Computed values

MoSi2-type OsAl₂ | r2SCAN meta-GGA | highest polar longitudinal optical phonon frequency 371 cm⁻¹
Li2PO2N [Cmc21] | r2SCAN meta-GGA | highest polar longitudinal optical phonon frequency 1188 cm⁻¹